First-principles data

Q: What does PBE+D3(BJ) give for Hg replacing In (next to 1 In and 3 Te) in In3GaTe2Se2 [#156] (sublattice concentration 1/12)?
A: The unit cell dimension a is 4.113 Å, the c lattice constant is 16.52 Å, the ⟨d⟩ from the doped site to its 4 NNs is 2.819 Å and the change in average atomic volume is -1.040 %.